DFT results

Q: What does rev-vdW-DF2 give for an ultrathin sheet of HfI6Na2 (space group R-3, No. 148) (1 layer)?
A: The CBM depth below vacuum is 4.25 eV.

Q: What does r2SCAN give for a (100)-oriented AuFrSe surface (space group Cmcm, No. 63) (7.3 Å film)?
A: The CBM depth below vacuum is 2.11 eV.

Q: What does PBEsol give for the (11-20) surface of CuGePS (space group R3m) (9.3 Å film)?
A: The CBM depth below vacuum is 4.89 eV.

Q: What does MS0 give for a slab cut parallel to the (11-20) plane of AcNaTe2 (about 9 Å thick ({110} on the underlying cubic axes), with Bi for the outermost Ac)?
A: The CBM depth below vacuum is 3.86 eV.

Task: estimate the vdW-DF3-opt2 result for the (100) surface of CsAlH2 (space group Cmcm) (11.9 Å film).
Answer: CBM depth below vacuum 2.38 eV

Task: estimate the HSE06 result for a (11-20) film of FrLuS2 (about 8 Å thick (on the ordered crystal's own axes), with Cs for the outermost Fr).
Answer: CBM depth below vacuum 1.48 eV

Q: What does HISS give for a (010)-oriented C2KRb surface (space group Pnma, No. 62) (8.6 Å film)?
A: The CBM depth below vacuum is 0.67 eV.

Task: estimate the HSE06 result for a slab cut parallel to the (110) plane of As2SiSr (about 10 Å thick (on the ordered crystal's own axes), with Bi for the outermost As).
Answer: CBM depth below vacuum 3.29 eV